First-principles data

When a neutral B atom interacting with a neutral K atom in vacuum (lowest-energy state found, classical scattering from the repulsive branch, as a function of c.m. collision energy) is calculated with scalar-relativistic Hartree-Fock (remark: not checked against measurements), the diffusion cross section at 100 eV is 2.10 Å², the diffusion cross section at 300 eV is 1.06 Å², the diffusion cross section at 1000 eV is 0.406 Å² and the diffusion cross section at 3000 eV is 0.151 Å².